Computed values

compound  case  theory  remark  ΔV (vacuum above minus vacuum below) [V]
a CuInP2S6-type monolayer of AgInP2Se6  relaxed from a polar start, dipole pointing down  HSE06 on r2SCAN+rVV10 geometries  not checked against measurements; it has no polar well  -0.001
2D heterojunction of monolayer GaSe and polar α-In2Se3-structured monolayer Al2Se3  1×1 on 1×1 unit cells, mismatch taken up by the polar layer, its dipole directed away from GaSe, which is on the side with sixfold coordination  optB86b-vdW  not checked against measurements  -1.742